crystal & symmetry & theory & remark & energy relative to the composition-weighted average of AgNi$_4$Sn and AgPd$_4$Sn in their F-43m forms [meV/atom] \\
\hline
AgNi$_2$Pd$_2$Sn & Imm2, no. 44 & GAM & doubtful: the cell and its end members may not have kept one structure & 16.31 \\